crystal; symmetry; system; method; remark; result; observed
NbCr4Ga; F-43m; neutral Nb vacancy, 24-atom cell; MN15-L; -; N(E) within ~0.4 eV of E_F 0.777 states/eV per atom; -
Sc4ZrTi3Co8; Pm-3m; -; GGA-PBEsol; -; average volume per atom 13.9 Å³/atom; -
ordered MnP0.25Sb0.25As0.5; Cm, #8; -; GGA-PBEsol; -; "mean bond length at the As site for 6-fold coordination 2.441 angstrom; mean bond length at the Sb site for 6-fold coordination 2.538 angstrom"; -
MoIr2Rh; Cmcm; Cu substituting for Rh, 1 in 8; vdW-DF-cx; -; N(E) within ~0.4 eV of E_F 0.722 states/eV per atom; -
Al2K2O3F2; C2/m, #12; -; GGA-PBEsol; -; "calculated widest band gap in the vicinity of the Fermi level 4.063 eV; calculated E_LUMO − E_HOMO 4.063 eV"; -
GaIn6P7; Imm2, #44; cadmium substituting for indium (Cd_In) (site 3 of 3), 1 in every 12 substituted; TASK; -; "calculated widest band gap in the vicinity of the Fermi level 1.643 eV; calculated E_LUMO − E_HOMO 0.000 eV"; -
MnFe2Si; Fm-3m; Co substituting for Mn, 1 in 8; GGA-PBEsol; -; "N(E) within ~0.4 eV of E_F 0.899 states/eV per atom; spin polarization around the Fermi energy 63.37 %; total spin moment per cell 22.99 Bohr magnetons; max. atomic spin moment m_s 2.350 Bohr magnetons"; -
2H-niobium(IV) sulfide; -; cerium substituting for niobium (Ce_Nb), 25% Ce substitution; HSE06+D3(BJ); -; N(E) within ~0.4 eV of E_F 0.490 states/eV per atom; -
ordered InP0.75Sb0.25; R3m, #160; (11-20) surface plane, 10.7 Å thick film; r²SCAN; -; "mean NN distance 2.575 angstrom; height difference between the highest and lowest nuclei in the film 9.882 angstrom; shortest interatomic contact 2.510 angstrom"; -
OsAcCaO6; P312, #149; bromine substituting for oxygen (Br_O), 1 in every 18 substituted; HSE; -; "total spin moment per cell 4 Bohr magnetons; max. atomic spin moment m_s 1.002 Bohr magnetons"; -
BiTe (bismuth monotelluride); P-3m1, #164; platinum substituting for bismuth (Pt_Bi) (site 2 of 3), 1 in every 18 substituted; DFT-LDA; -; "total spin moment per cell 1.017 Bohr magnetons; max. atomic spin moment m_s 0.203 Bohr magnetons"; -
In4Al3As6Sb; Cm; neutral In vacancy (site 1 of 4), 42-atom cell; r²SCAN; -; "average nearest-neighbor outward relaxation at the defect site -0.246 angstrom; maximum atomic displacement in the host lattice 0.305 angstrom"; -
CuNb2; I4/mcm, #140; (101) surface plane, 9.5 Å thick film; r²SCAN; -; surface energy σ 2.43 J/m2; -
Pd2ZrSi2; I4/mmm, #139; -; r²SCAN; -; "unit-cell parameter a 3.931 angstrom; cell parameter along the c axis 10.22 angstrom"; -
Ni2RhW; P4/mmm, #123; -; LDA (VWN); -; N(E) within ~0.4 eV of E_F 1.072 states/eV per atom; -
Cu2VSeS3; Cm; -; rev-vdW-DF2; -; "N(E) within ~0.4 eV of E_F 0.586 states/eV per atom; energy of mixing ΔE_mix (reference states: Cu2VS4 and Cu2VSe4, both in space group P-42m) -3.325 meV/atom"; -
Sn2Nb; I4/mmm, #139; (100) surface plane, 5.4 Å thick film; HSE; -; work function φ 4.44 eV; -
Ir2ZnGa; P4/mmm; (110) surface, 10.6 Å film; MACE-MPA-0 (machine-learned potential); -; surface energy σ 1.75 J/m2; -
Al2O3; C2/c; -; r²SCAN+D3(BJ)-ATM; -; calculated lowest direct bandgap 5.479 eV; Al2O3 (sapphire, R-3c): band gap = 8.86 eV (perpendicular orientation)
h-boron nitride; -; cobalt substituting for boron (Co_B), 1 in every 24 substituted; r²SCAN+rVV10; -; "unit-cell parameter a 2.514 angstrom; cell parameter along the c axis 6.598 angstrom; average distance from the dopant site to its 3 nearest neighbors 1.825 angstrom; relative change in volume per atom 2.193 %"; -
Ag2SiS3; Cmc2_1, #36; (100) surface plane, 11.4 Å thick film; GGA-PBEsol; -; surface energy σ 0.15 J/m2; -
4Ha-niobium(IV) selenide; -; sodium substituting for niobium (Na_Nb) (site 1 of 3), 1 in every 16 substituted; r²SCAN+D3(BJ); doubtful: the cells may differ in a second way, such as a distortion that only some of them made, so their differences needn't come from the stated change; substitution energy E_sub 2.82 eV; -
InAl7As8; Pmm2; neutral As vacancy (site 5 of 6), 32-atom cell; B3PW91; -; "calculated E_LUMO − E_HOMO 0.000 eV; max. atomic spin moment m_s 0.061 Bohr magnetons"; -
BSe; Fmm2; sheet, 1 layer; r²SCAN+D3(BJ); doubtful; electron effective mass m* 0.30 m_0; -